Simulation summary

When Al on Ga's site next to interstitial F in InGaZnO4 (P2/m) (Ga and Zn ordered in rows, charge 0, spin 1/2, about C1 symmetry, nucleus: Ga with 4 O at 1.83 to 1.87 Å, 1.83 Å from the atom with the most spin) is calculated with DFT-HSE06 (remark: the isotropic part lacks core polarization), the principal ⁶⁹Ga hyperfine value (smallest in size) is -84.1 MHz, the principal ⁶⁹Ga hyperfine value (middle in size) is -86.4 MHz and the principal ⁶⁹Ga hyperfine value (largest in size) is -88.9 MHz.
We ran r2SCAN+rVV10 on hydroxyl-terminated m-HfO2 (-111), 2.3 terminal plus 2.3 bridging OH per nm², at a HF coverage of 1.5 per nm² (cell area 1.31 nm²) (remark: from a provisional projection) and found that its mean F-Hf ICOHP (added F bonded to 1 Hf) is -5.48 eV and its mean F-Hf bond order ICOBI (added F bonded to 1 Hf) is 0.61.
When a magnesium atom occupying an indium lattice site in bixbyite In2O3 (charge +1, spin 1, on the In site with 6 O at a mean 2.19 Å, about C1 symmetry, nucleus: O with 1 Mg at 2.08 Å and 3 In at 2.19 to 2.32 Å, 3.39 Å from the atom with the most spin) is calculated with DFT-HSE06 (remark: a lower, rearranged state exists), the isotropic ¹⁷O hyperfine coupling a is -18.2 MHz, the axial ¹⁷O hyperfine coupling b (A∥ = a + 2b) is -18.7 MHz, the quadrupole coupling eQVzz/h of ¹⁷O is -3.15 MHz, the field-gradient asymmetry η is 0.58, the net spin on the atom (in its Voronoi cell) is 0.227 electrons and the net s spin on the atom (in its PAW sphere) is 0.006 electrons.
When an I atom (bonded to Si) of intact adsorbed SiH2I2 on amorphous Si3N4 with 4.3 NH2 and 4.3 NH per nm² (coverage 0.86 per nm²) is calculated with r2SCAN+rVV10 (remark: one small patch, and a learned potential made the glass; the surface is metastable, as it has a lower form; partly dissociated, with a bond stretched by over 18%), the bond length I-Si is 2.45 Å and the height above the adsorbate-free surface's top heavy atom is 2.2 Å.
We ran r2SCAN + a Boltzmann size-effect model on Al6Re (Cmcm, orthorhombic) ((001)-oriented single crystal, current in the (001) plane at 90° to [110], completely diffuse boundary scattering at the surfaces) (remark: not checked against measurements; its bulk resistivity comes from a calculation that missed its lab check) and found that its thin-film resistivity at 295 K (5 nm thick) is 109 μΩ cm, its thin-film resistivity at 295 K (10 nm thick) is 82.6 μΩ cm and its thin-film resistivity at 295 K (20 nm thick) is 69.9 μΩ cm.
When AlH2(ads) → AlH(ads) + H(ads) on Al-terminated θ-phase CuAl2(001) is calculated with harmonic transition-state theory on RPBE//rev-vdW-DF2 (remark: the saddle is mainly another motion than the bond's breaking), the log10 of the forward rate constant in s⁻¹ (200 °C) is 8.8, the log10 of the forward rate constant in s⁻¹ (300 °C) is 9.6, the log10 of the forward rate constant in s⁻¹ (400 °C) is 10.2 and the log10 of the backward rate constant in s⁻¹ (300 °C, per site at unit coverages) is 10.2.
When the gas-phase ion-pair formation e⁻ + Me2S2 → SMe⁺ + SMe⁻ + e⁻ (parent molecule: dimethyl disulfide) is calculated with B2GP-PLYP-D3(BJ)//ωB97X-D3(BJ) (remark: not checked against measurements), the thermochemical threshold energy at 0 K is 10.04 eV.
When a tin atom occupying a silicon lattice site in α-quartz O2Si (lowest-energy configuration for each charge state) is calculated with DD-r2SCAN (remark: not checked against measurements), the lowest principal value of the elastic dipole (positive if it expands the crystal) (charge 0) is -0.5 eV, the middle principal value of the elastic dipole (positive if it expands the crystal) (charge 0) is 3.1 eV and the highest principal value of the elastic dipole (positive if it expands the crystal) (charge 0) is 6.5 eV.
We ran ωB97X-D3(BJ) on gaseous Rh(N2) (name: (dinitrogen)rhodium) and found that its Hirshfeld charge on the Rh atom is 0.07 e, its Hirshfeld charge on the dinitrogen ligand is -0.07 e, its Hirshfeld spin population on the Rh atom is 1.02 and its Hirshfeld spin population on the dinitrogen ligand is -0.03.
When a silicon-site vacancy in Si2V (P6222, hexagonal) is calculated with DFT-PBEsol (remark: the same calculation in r2SCAN missed its lab check on diffusion in compounds), the migration barrier (in the basal plane) is 0.58 eV, the activation energy of diffusion, formation plus migration (in the basal plane, stoichiometric crystal at 300 °C) is 2.80 eV, the migration barrier (along c) is 0.74 eV and the activation energy of diffusion, formation plus migration (along c, stoichiometric crystal at 300 °C) is 2.96 eV.
When CH3N(CH2)CH2C(CH2)O(a) → CH2C(CH2)O(a) + CH3NCH2(a) on the copper (111) surface is calculated with r2SCAN+rVV10//rev-vdW-DF2 (remark: the same calculation in rev-vdW-DF2 missed its lab check), the activation barrier from the adsorbed reactant is 1.27 eV.
We ran rev-vdW-DF2 on the reaction Al(N(CH3)2)(dmap)* → Al(N(CH3)2)* + dmap* on Al/Ni-terminated NiAl(110) (dmap: 1-dimethylamino-2-propoxide) (remark: a much lower path may exist; DFT didn't follow the whole path) and found that its Al-N distance in the transition state (breaking bond) is 3.27 Å, its magnitude of the transition state's imaginary frequency (rigid slab) is 35 cm-1, its net Bader charge on the adsorbate in the transition state is -0.11 e and its zero-point correction to the forward barrier is -0.09 eV.
We ran r2SCAN+rVV10 on polar orthorhombic (space group No. 29) HfO2 co-substituted with Al (12.5% of cation sites) and Ce (6.25% of cation sites) plus compensating O-site vacancies (3.12% of O sites) (cell and ions relaxed to zero stress, single Hf26Al4Ce2O62 SQS cell) and found that its mean Born effective charge of Al is 3.36 e, its mean Born effective charge of Hf is 5.14 e, its mean Born effective charge of Ce is 5.34 e and its mean Born effective charge of O is -2.54 e.
We ran G0W0@r2SCAN + r2SCAN relaxation energies on palladium in an interstitial position in N2OSi2 (Cmc21, orthorhombic) (remark: a lower state may be missing; less sure for a partly filled d or f shell; the host's gap may be too narrow; not converged with the cell's size; not checked against measurements) and found that its transition level above valence band (+1/0) is 3.34 eV and its transition level above valence band (0/-2) is 5.90 eV.
When a short-circuited W(110)/Hf0.5Zr0.5O2(001)/W(110) capacitor with a polar Pca2_1 film (t = 8 cation layers, ordered alloy, bcc W strained to film, monodomain, abrupt interfaces, P = 0 for cubic fluorite, +1/2 H per outermost cation at top interface, P down (away from top)) is calculated with LDA on r2SCAN+rVV10 geometries (remark: not checked against measurements; includes any change in the interface's reconstruction), the energy change from the stoichiometric interface (relative to H2 at 0 K, uncorrected) is -0.61 eV per H added.
When Ag(C3H4N2)(H2O)3+ = Ag(C3H4N2)(OH) + 2 H2O + H+ (aqueous) (ligand, in any protonation state: pyrazole) is calculated with r2SCAN-D4/SMD//B3LYP-D4 with no outer waters and a literature proton hydration energy (remark: the same calculation in ωB97M-V/SMD missed its lab check; the method's mean absolute error on like measurements is 4.0 log units), the pKa at 25 °C is 6.9.
We ran harmonic transition-state theory on rev-vdW-DF2 on the reaction Mo((CH3)3CN)2Cl* → Mo((CH3)3CN)2* + Cl* on Mo(110) (remark: this method missed its lab check on barriers; a ligand is bound by another atom than usual; the barrier may be too low, as DFT didn't follow the whole path) and found that its log10 of the backward rate constant in s⁻¹ (300 °C, per site at unit coverages) is 2.7.
When a single gas-phase pair of neutral Be atoms (lowest-energy electronic solution found, vs. two non-interacting atoms) is calculated with scalar-relativistic MP2 (remark: not checked against measurements), the interaction energy (0.25 Å apart) is 330.4 eV, the interaction energy (0.3 Å apart) is 229.6 eV, the interaction energy (0.35 Å apart) is 163.7 eV, the interaction energy (0.4 Å apart) is 119.4 eV, the interaction energy (0.45 Å apart) is 89.18 eV and the interaction energy (0.5 Å apart) is 68.21 eV.
When adsorbed AlClI on Al/Co-terminated CoAl(110) is calculated with rev-vdW-DF2 (remark: a bond is so stretched that an adsorbate may be little more than its pieces; some starts fell apart, so it may be short-lived), the net Bader charge on the adsorbate is 0.41 e, the work function change on adsorption (one adsorbate per 0.91 nm²) is 0.09 eV and the highest harmonic wavenumber of the adsorbate is 560 cm-1.
We ran DFT-PBEsol on the (5 5 -1)-oriented surface of AlRu (Pm-3m, cubic) (unreconstructed, vicinal to (110), second most stable step-edge termination (PBEsol, mid-range chemical potentials), lowest-coordinated atom 7-fold Ru, deficit of 0.5 Al atoms per period relative to bulk plus terraces) (remark: not checked against measurements) and found that its work function is 4.81 eV.
We ran rev-vdW-DF2 on SiO/Rh(111) and found that its shortest bond from adsorbate Si to surface Rh is 2.36 Å and its O-Si bond length within the adsorbate is 1.54 Å.
We ran ωB97M-V//r2SCAN+rVV10 on the reaction H* + H* → H2(g) (recombinative desorption) at two bonded surface atoms (Ga-H and P-H) on otherwise clean In0.5Ga0.5P(110) surface (surface supercell of 1.36 nm²) (remark: r2SCAN+rVV10 missed its lab check on barriers; a higher saddle may lie on the way; one random arrangement of the alloy) and found that its activation barrier is 1.87 eV and its reverse barrier (from the adsorbed products) is 1.56 eV.
We ran PBE0-D3(BJ)//ωB97X-D3(BJ) on the vapor-phase ligand metathesis of InF3 with Si2H6 giving InHF2 and SiH3SiH2F (remark: not checked against measurements) and found that its activation enthalpy at 298 K (from separated reactants, singlet path) is -14.1 kJ/mol.
We ran PBE0-D3(BJ)//ωB97X-D3(BJ) on the gas-phase dissociation Mo(PhEt) → Mo + PhEt (PhEt: ethylbenzene) (remark: not checked against measurements) and found that its bond dissociation energy at 0 K is 0.99 eV.
When molybdenum in an interstitial position in γ-InSe (R3m, rhombohedral) is calculated with r2SCAN+rVV10 (remark: the spin is unsure; a lower state may be missing; this charge state isn't settled), the local moment on the Mo atom (charge +3, in its PAW sphere) is 2.54 μB, the local moment on the Mo atom (charge +2, in its PAW sphere) is 3.02 μB and the local moment on the Mo atom (charge +1, in its PAW sphere) is 3.39 μB.
When the gas-phase reaction VPhCl3 → VCl3 + Ph is calculated with CCSD(T)//PBE0-D3(BJ) (remark: not checked against measurements; the program warned about an electronic state), the bond dissociation enthalpy at 298 K is 245.9 kJ/mol.
We ran transition-state theory on rev-vdW-DF2//r2SCAN+rVV10 on the reaction Ru(tmm)(CO)3 → Ru(tmm)(CO)2* + CO* (Ru(tmm)(CO)3 = tricarbonyl(trimethylenemethane)ruthenium) at a full inhibitor layer of acetylacetone (enol) (bound by Hacac → C5H7O2* + ½ H2; 2.4 per nm²) on bare platinum(111) (at a gas pressure of 10 Pa, in a 1.67 nm² simulation cell) (remark: not checked against measurements; a higher saddle may lie on the way; from a constrained structure, not a true saddle; with estimated vibrations) and found that its log10 of the net rate per site in s⁻¹, ignoring competing reactions (150 °C) is -29.3, its log10 of the net rate per site in s⁻¹, ignoring competing reactions (250 °C) is -24.1 and its log10 of the net rate per site in s⁻¹, ignoring competing reactions (350 °C) is -20.5.
When CH3O* dissociation to CH3* + O* on the Ti5Si3(0001) surface exposing both Si and Ti is calculated with harmonic transition-state theory on rev-vdW-DF2 (remark: this method missed its lab check on barriers; the program warned about an electronic state), the log10 of the forward rate constant in s⁻¹ (200 °C) is 4.7, the log10 of the forward rate constant in s⁻¹ (300 °C) is 6.2 and the log10 of the forward rate constant in s⁻¹ (400 °C) is 7.3.
When RuCp adsorbed on Ru(0001) precovered with 3.9 N per nm² (1.02 nm² cell) is calculated with rev-vdW-DF2 (remark: the search may have missed a lower arrangement of the layer), the shortest bond from adsorbate Ru to surface Ru is 2.58 Å, the longest Ru-C bond length within the adsorbate is 2.26 Å and the longest C-C bond length within the adsorbate is 1.44 Å.
We ran r2SCAN+rVV10 on a T-phase (P42/nmc) ZrO2 (101) film with 6 layers of metal ions and vacuum on both sides (indexed on a 3.6 × 3.6 × 5.2 Å cell, bare, doped with 1 Al for Zr and 1 interstitial H per 45 Å² cell, dopants in the outermost cation layer) (remark: not checked against measurements; the k-mesh can miss a band edge) and found that its ionisation energy (face near the dopants) is 6.70 eV, its ionisation energy (far face) is 7.15 eV, its electron affinity (face near the dopants) is 2.44 eV, its electron affinity (far face) is 2.89 eV and its calculated band gap (counting any surface states) is 4.26 eV.
We ran transition-state theory on HSE06-D3(BJ)//r2SCAN+rVV10 with a CCSD(T) cluster correction on the reaction NH3(g) → NH2* + H* (dissociative adsorption) at two bonded surface atoms (bare Si and bare Si) on Si(110) surface with all other surface sites capped by H (surface supercell of 1.25 nm²) (remark: r2SCAN+rVV10 missed its lab check on barriers) and found that its log10 of the rate of crossing the barrier in s⁻¹ (from the gas at 1 Torr, per free site, 400 °C) is 4.5, its log10 of the rate of crossing the barrier in s⁻¹ (from the gas at 1 Torr, per free site, 600 °C) is 3.9, its log10 of the rate of crossing the barrier in s⁻¹ (from the gas at 1 Torr, per free site, 800 °C) is 3.6, its log10 of the rate of crossing the barrier in s⁻¹ (from the gas at 1 Torr, per free site, 1000 °C) is 3.5, its log10 of the rate constant of crossing the barrier in s⁻¹ (from the adsorbed state, 400 °C) is 5.0 and its log10 of the rate constant of crossing the barrier in s⁻¹ (from the adsorbed state, 600 °C) is 6.8.
We ran DFT-r2SCAN on Ga on N's site in wurtzite GaN (P63mc) (net spin 3 μB at charge +1 and 2 μB at charge 0) and found that its mass-weighted displacement ΔQ between the charge states (+1/0) is 1.79 amu^½ Å and its largest displacement of an atom between the charge states (+1/0) is 0.11 Å.